DFT (PBEsol) gives a film with its surfaces parallel to the (110) planes of Mn1 Ta1 Ti1 (slab thickness of about 11 Å) a unit-cell edge length a of 4.275 Å, a length of lattice vector b of 9.511 Å, an average distance from each atom to its closest neighbor of 2.496 Å and a vertical height h between the lowest and highest atoms of 8.470 Å.
hybrid DFT (HSE06) gives a (10-10)-oriented surface of In1 Pd3 (P6$_{3}$/mmc) (9.8 Å thick layer) a vacuum work function of 4.68 eV.
DFT (r2SCAN) predicts that Al1 B6 N7 (C2) has a unit-cell edge length a of 8.299 Å, a length of lattice vector b of 3.733 Å and a c-axis lattice parameter of 5.903 Å.
rVV10 gives a F$_\text{O}$ center (site 1 of 4) in Cd1 O4 Sn3 (P2$_{1}$/m) (1 in every 16 substituted) a theoretical energy gap between occupied and unoccupied states of 0.000 eV.
SevenNet-0 (machine-learned potential) gives a (10-10)-oriented surface of As2 Fe1 Nb6 (P-62m) (12.2 Å thick layer) a surface energy γ of 1.48 J/m^2.
r²SCAN+D3(BJ) gives CaZnO2 (P3121) a harmonic mean of the directional hole effective masses of 3.720 m0.
DFT (PBEsol) gives a B$_\text{C}$ center (site 1 of 4) in disilicon carbide (Si$_{2}$C) (Cm) (1 in every 12 substituted) (remark: doubtful) a substitutional energy of -0.70 eV.
AM05 gives a (1 0 0)-oriented surface of Bi1 Co1 Zr3 (P2$_{1}$/m) (13.5 Å thick layer) a density of states within about 0.2 eV of the Fermi energy of 0.963 states/eV per atom.
hybrid DFT (HSE06) predicts that a Cd$_\text{Au}$ center in Au1 Y2 (Pnma) (1 in every 8 substituted) has a density of states within about 0.4 eV of the Fermi energy of 0.630 states/eV per atom.
EAM (force field) predicts that a (11-20)-oriented surface of Ag6 Al1 (R-3) (11.3 Å thick layer) has a surface energy γ of 1.12 J/m^2.
r²SCAN+rVV10 predicts that the (100) surface of Sr4CaS5 (I4/mmm) (6.3 Å film) has a CBM depth below vacuum of 2.26 eV.
G0W0+BSE gives a (1 0 0)-oriented surface of magnesium acetylide (MgC$_{2}$) (P4$_{2}$/mnm) (3.9 Å thick layer) a binding energy of the lowest Q = 0 exciton of 2.486 eV and a first bright exciton energy E$_{X}$ of 4.362 eV.